When the band of the Si-O stretch of O bonded to Hf and Si (mixed with the Hf-O stretch of O bonded to Hf and Si; one mode per cell) at the reacting site after the step Hf-O-H* + ZnEt2 → Hf-O-ZnEt* + C2H6 (earlier: HfCl4 binds at O-H and loses Cl as HCl, then H2O replaces the grafted group's Cl with OH, releasing HCl (three times)) on α-cristobalite SiO2(101) surface with 4.9 single silanol groups per nm² (1.6 nm² supercell) is calculated with r2SCAN+rVV10 (remark: not checked against measurements; the product may have lower forms), the IR intensity per cell with the field normal to the surface is 330 km/mol.